Simulation summary

With optB88-vdW, we obtain for Pt₂Se₆Sn (#12) (remark: doubtful: the gap is so narrow that the bands may be inverted) an orientationally averaged effective hole mass (harmonic average) of 0.323 mₑ.
Calculations on O₈PbSnSrTi₂ (#8) with LAK (remark: doubtful: it includes the strain energy of another functional's geometry) yield a ΔHf of -2.78 eV atom⁻¹.
With r²SCAN, we obtain for AgLaMgP₂ (#156) (cell parameters taken from MgLaAuP₂) (remark: without LO-TO splitting) a maximum zone-center phonon frequency (no LO-TO splitting) of 315 1/cm.
With SevenNet-l3i5 (machine-learned potential), we obtain for Br₂LiTl (#63) an average volume per atom of 31.1 Å³ per atom.
With r2SCAN-L, we obtain for MgO₃Zn₂ (#139) (+2.25% biaxial strain in (001), no Poisson relaxation) a strain energy per atom of 9.825 meV/atom and a mean in-plane stress (negative in compression) of 7.418 GPa.
Calculations on AlGeO3 (P-31m) with PBEsol yield an average volume per atom of 11.7 Å³ per atom.
With SG4, we obtain for FeMn₂Ni (#25) a density of electronic states g(E) within roughly 0.2 eV on either side of the Fermi level of 1.177 states/eV per atom, an average electron speed at the Fermi level of 2.166 10⁵ m/s, a G_VRH of 149.1 GPa, a Young's modulus (Voigt–Reuss–Hill average) of 382.8 GPa, a Poisson's ratio (Voigt–Reuss–Hill average) of 0.284 and a longitudinal wave velocity of the polycrystalline aggregate of 7.348 km/s.
Calculations on NbO₆Pb₂Ti (#123) (+2% biaxial strain in (001), no Poisson relaxation) with HISS (remark: without LO-TO splitting) yield a maximum zone-center phonon frequency (no LO-TO splitting) of 597 1/cm.